Computed values

r²SCAN ΔSCF gives a Zn atom (with a share of the trapped electrons; neighbours O at 1.95, 1.99 and 2.11 Å; nearest metal Zn at 2.52 Å; 2.46 Å from the defect) at an O vacancy holding one H (charge -1; as H on metal; the missing O was bonded to 1 Ga and 3 Zn; nearest metals Zn at 2.0 Å, Ga at 2.2 Å, Zn at 2.5 Å, Zn at 2.5 Å and Zn at 2.7 Å) in a-InGaZnO4 at a low density of 5.53 g/cm³ (remark: not checked against measurements; a learned potential made the glass; it may ionize in a larger cell; metals trap two of the electrons, and in HSE06 such forms are almost never as stable as charge +1; without the cell's charged background, about 0.2 eV higher per unit of positive charge) a Zn 2p binding energy relative to the average for zinc in the defect-free film of -0.65 eV.